Simulation summary

formula & case & theory & remark & adsorption energy before reaction (negative if bound) [eV] & reaction energy (from the separated reactants to the separated products) [eV] & reaction energy (from the separated reactants to the adsorbed products, before desorption) [eV] & desorption energy of the gaseous product [eV] \\
\hline
α-quartz SiO2(0001) with 9.7 geminal silanols per nm² & reaction O-H* + SiMe3(NMe2) → O-SiMe3* + HNMe2 (first ligand exchange), surface supercell of 1.44 nm² & ωB97M-V//r2SCAN+rVV10 & not checked against measurements & -0.69 & -0.87 & -1.22 & 0.35 \\
Si(111):H (one H per top-layer Si) & reaction Si-H* + SiCl4 → Si-SiCl3* + HCl (ligand exchange on a hydrogen-ended surface), simulation cell of area 1.15 nm² & HSE06-D3(BJ)//r2SCAN+rVV10 with a CCSD(T) cluster correction & not checked against measurements & -0.36 & 0.39 & 0.19 & 0.20 \\